{"formula": "Si dangling bond back-bonded to three Si atoms near the SiO2/Si(001) interface (model 3)", "case": "0.8 Å into the Si from interface 2, total charge +1, reaction: Si-H + H in a bond of the channel → bare Si + H2", "xc": "HSE06 + transition-state theory with a kT/h prefactor", "remark": "one path at one site in one model; the H2 is bound to the site; the reactants have a lower arrangement; this method missed its lab check", "log10 of the zero-point-corrected forward rate per second (at 125 °C)": 3.1, "log10 of the zero-point-corrected forward rate per second (at 400 °C)": 7.4}
{"formula": "V_O near the a-SiO2/a-InGaZnO4 interface", "case": "0.8 Å into the amorphous InGaZnO4 from interface 1, total charge +1, reaction: H in the O vacancy → the vacancy + H on a nearby anion", "xc": "HSE06 + transition-state theory with a kT/h prefactor", "remark": "one path at one site in one model; not checked against measurements", "log10 of the zero-point-corrected forward rate per second (at 125 °C)": -13.0, "log10 of the zero-point-corrected forward rate per second (at 400 °C)": -2.2}
{"formula": "near-interface dangling-bond defect on a C atom bonded to three Si atoms, in SiO2 on the polar (0001)/(000-1) surfaces of 4H-SiC", "case": "0.8 Å into the 4H-SiC from interface 2, the C face, (000-1), of 4H-SiC against SiO2, total charge 0, reaction: C• + HF → C-F + H", "xc": "r2SCAN+rVV10 + transition-state theory with a kT/h prefactor", "remark": "one path at one site in one model; not checked against measurements", "log10 of the zero-point-corrected forward rate per second (at 125 °C)": -15.6, "log10 of the zero-point-corrected forward rate per second (at 400 °C)": -3.7, "log10 of the zero-point-corrected reverse rate per second (at 125 °C)": 1.1, "log10 of the zero-point-corrected reverse rate per second (at 400 °C)": 6.2}
{"formula": "SiO2 on strained Si0.75Ge0.25(001), lattice-matched in-plane to Si", "case": "Si dangling bond (backed by two Si and one Ge, a model of the Pb1 centre) near the interface, 1.0 Å into the Si0.75Ge0.25 from interface 1, total charge 0, reaction: Si-H + HF → Si-F + H2", "xc": "HISS + transition-state theory with a kT/h prefactor", "remark": "one path at one site in one model; the reactants have a lower arrangement; not checked against measurements", "log10 of the zero-point-corrected forward rate per second (at 125 °C)": -8.1, "log10 of the zero-point-corrected forward rate per second (at 400 °C)": 0.7}